Calculated properties

Formula	Symmetry	System	Functional	Remark	Result
clean α-Al$_{2}$O$_{3}$(0001)	-	reaction Al* + HCOOH(g) → Al(HCOO)* + H* (on O) at a top Al atom (originally bonded to 3 O), 1.37 nm² cell	r2SCAN+rVV10	not checked against measurements	reaction energy of the ligand's uptake -2.55 eV
gaseous SH(OEt)	-	name: ethoxohydridosulfur	binary-encounter-Bethe (BEB) theory on Hartree-Fock orbitals with an ωB97M-V threshold	not checked against measurements	electron-impact ionization rate coefficient (Maxwellian electrons, kT = 2 eV) 2.5e-16 m³/s; electron-impact ionization rate coefficient (Maxwellian electrons, kT = 3 eV) 2e-15 m³/s; electron-impact ionization rate coefficient (Maxwellian electrons, kT = 5 eV) 1.3e-14 m³/s; electron-impact ionization rate coefficient (Maxwellian electrons, kT = 10 eV) 6.8e-14 m³/s
the gas-phase reaction TaF4Br → TaF4 + Br	-	-	a collision-limit estimate on ωB97M-V//PBE0-D3(BJ)	not checked against measurements	log10 of an upper bound on the high-pressure rate constant in s⁻¹ (200 °C) -19.6; log10 of an upper bound on the high-pressure rate constant in s⁻¹ (300 °C) -13.3; log10 of an upper bound on the high-pressure rate constant in s⁻¹ (400 °C) -8.8
Ta$_{2}$C	#164	neutral missing Ta atom (v$_{Ta}$)	r²SCAN	not checked against measurements	formation energy (against bulk Ta) 5.46 eV
gas-phase dissociation BH2(NMe3) → BH(NMe3) + H	-	-	PBE0-D3(BJ)//ωB97X-D3(BJ)	not checked against measurements; a ground state's spin is unsure	bond dissociation energy at 0 K 4.27 eV
amorphous InGaO_x (In/Ga = 1/5)	-	O atom (neighbours Ga at 1.87 Å (which has 4 O), Ga at 1.87 Å (5 O), Ga at 1.99 Å (4 O); 2.54 Å from the defect) at interstitial H (charge -1; as H on metal; nearest metals Ga at 1.6 Å, In at 2.5 Å, Ga at 3.0 Å, Ga at 3.2 Å and Ga at 3.5 Å)	HSE06 on r2SCAN geometries	such values missed their lab check; a learned potential made the glass; usually not the lowest form at this charge	quadrupole coupling C_Q of ¹⁷O 5.81 MHz; field-gradient asymmetry η 0.20
gas-phase reaction e + GeH → H⁺ + Ge + 2e	-	-	B2GP-PLYP-D3(BJ)//ωB97X-D3(BJ)	not checked against measurements; an atom's spin-orbit lowering may be too small	thermochemical threshold energy at 0 K 16.31 eV
B3 AlP	-	Be-on-Al substitution (Be$_{Al}$)	HSE06	may be too deep; not checked against measurements	transition level above valence band (0/-1) 0.20 eV; transition level below conduction band (0/-1) 2.08 eV